Computed values

Task: estimate the r2SCAN+rVV10 result for hexagonal GeSb4Te7.
Answer: formation energy from the elements -0.1 eV/atom
As measured, it has a formation enthalpy of -135.32 kJ/mol (layered tetradymite-like, 298 K, silver-saturated, extrapolated from 455-505 K, EMF of galvanic cells).

Task: estimate the GGA-PBE result for BaCaZrTiO6 (F-43m).
Answer: formation energy from the elements -3.1 eV/atom

Q: What does PET-OMAD-S (machine-learned potential) give for As2GeMg (P3m1)?
A: The formation energy from the elements is -0.1 eV/atom.

Task: estimate the GGA-PBE result for AuNa (Fd-3m).
Answer: formation energy from the elements -0.3 eV/atom

Q: What does r2SCAN+SOC give for HfN4Ti3 (Pm-3m) (remark: doubtful: it includes the strain energy of another functional's geometry)?
A: The formation energy from the elements is -1.9 eV/atom.

Q: What does LAK give for Mg5STe4 (R3m) (remark: doubtful: it includes the strain energy of another functional's geometry)?
A: The formation energy from the elements is -1.1 eV/atom.

Task: estimate the GGA-PBE result for Al3AsNP (P3m1).
Answer: formation energy from the elements -0.5 eV/atom

Q: What does GGA-PBEsol give for CdMgO6W2 (Pmn21)?
A: The formation energy from the elements is -1.8 eV/atom.

Q: What does SevenNet-0 (machine-learned potential) give for Bi4CaCr2Sr (P4mm) (remark: not the ground state)?
A: The formation energy from the elements is -0.2 eV/atom.

Task: estimate the GGA-PBE result for LaLuO2S (P3m1).
Answer: formation energy from the elements -2.8 eV/atom

Task: estimate the GGA-PBE result for PtSnTe4 (P-3m1) (remark: doubtful: it includes the strain energy of another functional's geometry).
Answer: formation energy from the elements -0.2 eV/atom

Q: What does MACE-MPA-0 (machine-learned potential) give for Ag4Br5Na (C2/m)?
A: The formation energy from the elements is -0.7 eV/atom.